DFT results

When a surface Ge atom (bonded to 3 Ge, and to Cl of the adsorbate; 0.6 Å below the adsorbate-free surface's top heavy atom) beside intact adsorbed ZrCl4 on bare Ge(100) slab with p(2×2) dimer buckling (adsorbed at an areal density of 0.78/nm²) is calculated with HSE06 ΔSCF on r²SCAN+rVV10 geometries (remark: its lab check passed, but had no case like this; a 3p hole stands in for the 3d one), the core-level Ge 3d5/2 binding energy (from the vacuum level of the adsorbate-free surface, calibrated to one measured line) is 34.35 eV and the core-level Ge 3d5/2 binding-energy shift (relative to the substrate's own line) is 0.53 eV.